DFT results

| compound | space group | functional | result |
|---|---|---|---|
| C₁₀H₂₄Br₆Ga₂P₂ | P-1 | r2SCAN+rVV10 | average atomic basin volume of gallium from Bader analysis 12.8 Å³; average atomic basin volume of carbon from Bader analysis 10.5 Å³; average atomic basin volume of phosphorus from Bader analysis 11.2 Å³; average atomic basin volume of hydrogen from Bader analysis 6.5 Å³; average atomic basin volume of bromine from Bader analysis 40.6 Å³ |
| CaIr₃P₂ | C2/m | DFT-r2SCAN | average atomic basin volume of calcium from Bader analysis 11.8 Å³; average atomic basin volume of iridium from Bader analysis 18.1 Å³; average atomic basin volume of phosphorus from Bader analysis 13.9 Å³ |
| Hf₃Cu₆Ga₅ | Immm | DFT-r2SCAN | average atomic basin volume of hafnium from Bader analysis 14.7 Å³; average atomic basin volume of copper from Bader analysis 13.9 Å³; average atomic basin volume of gallium from Bader analysis 15.8 Å³ |
| SrAgGa3 | Cmcm | DFT-r2SCAN | average atomic basin volume of strontium from Bader analysis 19.4 Å³; average atomic basin volume of silver from Bader analysis 24.1 Å³; average atomic basin volume of gallium from Bader analysis 21.0 Å³ |
| NiCu₄Zn | C2/m | DFT-r2SCAN | average atomic basin volume of nickel from Bader analysis 11.8 Å³; average atomic basin volume of copper from Bader analysis 11.5 Å³; average atomic basin volume of zinc from Bader analysis 11.3 Å³ |
| Ti5Ir3 | P4/mmm | DFT-r2SCAN | average atomic basin volume of titanium from Bader analysis 10.8 Å³; average atomic basin volume of iridium from Bader analysis 21.9 Å³ |
| In₄Te₃Se | P2/c | r2SCAN+rVV10 | average atomic basin volume of indium from Bader analysis 22.4 Å³; average atomic basin volume of tellurium from Bader analysis 35.8 Å³; average atomic basin volume of selenium from Bader analysis 30.3 Å³ |
| LaRhIrGe₂ | I-4m2 | DFT-r2SCAN | average atomic basin volume of lanthanum from Bader analysis 21.0 Å³; average atomic basin volume of rhodium from Bader analysis 18.3 Å³; average atomic basin volume of iridium from Bader analysis 21.2 Å³; average atomic basin volume of germanium from Bader analysis 16.5 Å³ |
| Cs₂ThPuS₄ | P2/m | r2SCAN+rVV10 | average atomic basin volume of cesium from Bader analysis 36.4 Å³; average atomic basin volume of thorium from Bader analysis 21.8 Å³; average atomic basin volume of plutonium from Bader analysis 22.2 Å³; average atomic basin volume of sulfur from Bader analysis 31.7 Å³ |
| Tl₄TeS | C2/c | r2SCAN+rVV10 | average atomic basin volume of thallium from Bader analysis 30.2 Å³; average atomic basin volume of tellurium from Bader analysis 39.6 Å³; average atomic basin volume of sulfur from Bader analysis 26.1 Å³ |
| Ti₃CuN | Cmcm | DFT-r2SCAN | average atomic basin volume of titanium from Bader analysis 11.1 Å³; average atomic basin volume of copper from Bader analysis 20.5 Å³; average atomic basin volume of nitrogen from Bader analysis 11.5 Å³ |
| B2 RbCl | - | r2SCAN+rVV10 | average atomic basin volume of rubidium from Bader analysis 26.0 Å³; average atomic basin volume of chlorine from Bader analysis 32.7 Å³ |